Computed values

[r2SCAN meta-GGA] PdIn in P2₁3, No. 198: magnetic moment = 0.00 μB/atom
[DFT (PBE)] TaBe in Pm-3m: magnetic moment = 0.00 μB/atom
[r2SCAN meta-GGA] ordered Cs₀.₅Li₀.₅Se in I4/mcm, No. 140: magnetic moment = 0.00 μB/atom
[r2SCAN meta-GGA] ScTi₂CuB₅ in Cmcm, No. 63: magnetic moment = 0.00 μB/atom